Simulation summary

We ran r2SCAN on Mn on Al's site at the As core of the perfect 60° dislocation in AlAs (space group F-43m) (Burgers vector 1/2⟨110⟩, line along ⟨110⟩, glide plane (111), core structure: glide set, with a 5/7 ring and a single period, one defect per 16.1 Å of line) (remark: not checked against measurements; includes the potential of a charged line, which depends on the cell) and found that its charge transition level ε(+2/+1) at the dislocation core, relative to the bulk VBM is 0.57 eV, its charge transition level ε(+1/0) at the dislocation core, relative to the bulk VBM is 0.83 eV and its charge transition level ε(0/-1) at the dislocation core, relative to the bulk VBM is 0.86 eV.
When Si_i at the Si-core Lomer edge dislocation in carborundum (space group #216) (Burgers vector 1/2⟨110⟩, line along ⟨110⟩, glide plane (001), core structure: 5/7 ring, one defect per 12.3 Å of line) is calculated with r2SCAN (remark: not checked against measurements; an electronic state is unsure; the crystal between the cell's cores is strongly sheared), the charge transition level ε(+1/0) at the dislocation core, relative to the bulk VBM is 0.97 eV, the +3/+2 charge-state transition energy in the bulk crystal, away from the dislocation, referenced to the bulk valence band edge is 1.28 eV and the +2/0 charge-state transition energy in the bulk crystal, away from the dislocation, referenced to the bulk valence band edge is 1.42 eV.